{"formula": "PFO(a) → PO(a) + F(a) on the Mo(110) facet", "xc": "RPBE//rev-vdW-DF2", "activation barrier from the adsorbed reactant [eV]": 0.74}
{"formula": "the reaction CH3NH2* → CH3* + NH2* on Si-terminated NiSi2(111)", "xc": "r2SCAN+rVV10//rev-vdW-DF2", "remark": "the same calculation in rev-vdW-DF2 missed its lab check", "activation barrier from the adsorbed reactant [eV]": 1.89, "energy of the transition state relative to the gas-phase reactant [eV]": 0.63}
{"formula": "reaction Me-amd* → CH3NC(CH3)NCH2* + H* on Ni-terminated δ-Ni2Si(100) (axes b < a < c)", "case": "Me-amd: N,N'-dimethylacetamidinate", "xc": "RPBE//rev-vdW-DF2", "activation barrier from the adsorbed reactant [eV]": 0.94}
{"formula": "surface decomposition of CH2NH2* to CH2NH* + H* on the Si termination of CoSi2(111)", "xc": "RPBE//rev-vdW-DF2", "activation barrier from the adsorbed reactant [eV]": 1.11}